Calculated properties

Calculations on WMo$_3$ (space group C2/m, monoclinic) with r2SCAN yield a 44 component of the elastic stiffness tensor in Voigt notation of 116 GPa, a 55 component of the elastic stiffness tensor in Voigt notation of 158 GPa, a 66 component of the elastic stiffness tensor in Voigt notation of 116 GPa, a 15 component of the elastic stiffness tensor in Voigt notation of -21.3 GPa, a 25 component of the elastic stiffness tensor in Voigt notation of 0.1 GPa and a 35 component of the elastic stiffness tensor in Voigt notation of 21.6 GPa.
Calculations on CrMnB (space group C2/m, monoclinic) with r2SCAN yield a 46 component of the elastic stiffness tensor in Voigt notation of -17.8 GPa.
With r2SCAN, we obtain for Au2TiGa (space group Fm-3m) (remark: elastically unstable) a 11 component of the elastic stiffness tensor in Voigt notation of 147 GPa, a 12 component of the elastic stiffness tensor in Voigt notation of 151 GPa and a 44 component of the elastic stiffness tensor in Voigt notation of 53.4 GPa.
Calculations on Sr$_5$Ag$_2$O$_8$ (space group I4/mmm, tetragonal) with r2SCAN yield a 11 component of the elastic stiffness tensor in Voigt notation of 155 GPa, a 12 component of the elastic stiffness tensor in Voigt notation of 125 GPa, a 13 component of the elastic stiffness tensor in Voigt notation of 34.9 GPa, a 33 component of the elastic stiffness tensor in Voigt notation of 195 GPa, a 44 component of the elastic stiffness tensor in Voigt notation of 27.8 GPa and a 66 component of the elastic stiffness tensor in Voigt notation of 85.4 GPa.